Crystal & Space group & Functional & Net magnetic moment [μB per atom] \\
\hline
RaMnO₃ & P6₃/mmc & HSE & 0.00 \\
BaPdO₃ & P6₃/mmc & r2SCAN+rVV10 & 0.00 \\
La3YO6 & R-3 & r²SCAN & 0.00 \\
GeNbCl₅F₃ & P-1 & r2SCAN+rVV10 & 0.00 \\
ScMoBC & Cmcm & GGA-PBEsol & 0.00 \\
SrLaCeN₃ & P3m1 & r²SCAN & 0.00 \\
GaAl₂P₃ & Cc & r²SCAN & 0.00 \\
V3Co3O & Fd-3m & r²SCAN & 1.14 \\